DFT results

Cs3RbK2BiAs (P3m1) by MACE-MPA-0 (machine-learned potential) => formation energy from the elements -0.3 eV per atom
ScCo (Cmcm) by MACE-MPA-0 (machine-learned potential) => formation energy from the elements -0.3 eV per atom
tetragonal Ge$_2$O$_7$Y$_2$ by r²SCAN+D3(BJ)-ATM => formation energy from the elements -2.9 eV per atom
KTlMnSnI6 (R3) by r²SCAN => formation energy from the elements -1.0 eV per atom
ordered Hf$_{0.5}$Zr$_{0.5}$V$_2$ (Cm, no. 8) by HSE06 => formation energy from the elements 0.1 eV per atom
C$_8$H$_9$NSe (P-1, no. 2) by GGA-PBEsol (remark: doubtful: it includes the strain energy of another functional's geometry) => formation energy from the elements 0.0 eV per atom
F$_6$MgTi (Fm-3m, no. 225) by GGA-PBEsol => formation energy from the elements -3.5 eV per atom
BC$_3$Ru$_2$ (Fmm2, no. 42) by HSE06 => formation energy from the elements 0.4 eV per atom
AsAu$_5$Ba$_2$Sb$_2$ (P-4m2, no. 115) by LDA (remark: doubtful: it includes the strain energy of another functional's geometry) => formation energy from the elements -0.5 eV per atom
Ag$_8$Ge (I4/mmm, no. 139) by r²SCAN => formation energy from the elements 0.1 eV per atom
Pt9AuSn2 (P4/mmm) by HSE06 => formation energy from the elements -0.3 eV per atom
Co$_4$CuTi$_3$ (R-3m, no. 166) by AM05 => formation energy from the elements -0.4 eV per atom
Ba4AsTe3 (Pm-3m) by rMS-RPBEl => formation energy from the elements -1.6 eV per atom
Ni$_2$O$_6$Y (P-31m, no. 162) by GGA-PBEsol => formation energy from the elements -1.5 eV per atom
CoMgRuZr (F-43m, no. 216) by HSE06 (remark: doubtful: a missing or small moment may come from starting with too little spin, or none) => formation energy from the elements -0.2 eV per atom
SbSeTeTl (R3m, no. 160) by GGA-PBEsol => formation energy from the elements -0.3 eV per atom
C$_{12}$H$_{16}$NiO$_2$S$_8$ (P-1, no. 2) by r²SCAN+D3(BJ) (remark: doubtful: it includes the strain energy of another functional's geometry) => formation energy from the elements -0.1 eV per atom
BaCdLaSrTe$_4$ (Imma, no. 74), Imma chemical order, 100% hetero-pairs by SevenNet-0 (machine-learned potential) => formation energy from the elements -1.4 eV per atom
Cs4Ag2AsP (Amm2) by r²SCAN => formation energy from the elements -0.5 eV per atom
C$_2$GeHf$_4$Zn (P-6m2, no. 187) by HSE06 => formation energy from the elements -0.8 eV per atom
HfZrTaTe6 (Cm) by r²SCAN+D3(BJ) => formation energy from the elements -0.8 eV per atom
Ge$_2$Ni$_3$Ta (P6$_3$/mmc, no. 194) by LDA (remark: doubtful: it includes the strain energy of another functional's geometry) => formation energy from the elements -0.4 eV per atom
Mo2SSe3 (P3m1) by RPA@r²SCAN => formation energy from the elements -0.8 eV per atom
CuP$_2$U (I4/mmm, no. 139) by r²SCAN (remark: doubtful: it includes the strain energy of another functional's geometry) => formation energy from the elements -0.8 eV per atom
ordered Ta$_3$Al$_{0.5}$Ga$_{0.5}$ (Amm2, no. 38) by LAK (remark: doubtful: it includes the strain energy of another functional's geometry) => formation energy from the elements -0.2 eV per atom
Hf3TiAu6 (Amm2) by LDA (remark: doubtful: it includes the strain energy of another functional's geometry) => formation energy from the elements -0.5 eV per atom
ordered Sn$_{0.25}$Ge$_{0.75}$ (I-42d, no. 122) by GGA-PBEsol => formation energy from the elements 0.0 eV per atom
AlHf$_3$Ru$_4$ (R-3m, no. 166) by LAK (remark: doubtful: it includes the strain energy of another functional's geometry) => formation energy from the elements -0.9 eV per atom
Ge$_2$Ir (C2/m, no. 12) by WC (remark: doubtful: it includes the strain energy of another functional's geometry) => formation energy from the elements -0.3 eV per atom
ordered MgSnP$_{1.5}$As$_{0.5}$ (C2, no. 5) by r²SCAN => formation energy from the elements -0.4 eV per atom
CrNTi (P4/nmm, no. 129) by AM05 (remark: doubtful: it includes the strain energy of another functional's geometry) => formation energy from the elements -1.3 eV per atom
Pd$_3$Se$_5$Te (R3, no. 146) by r²SCAN-L => formation energy from the elements -0.3 eV per atom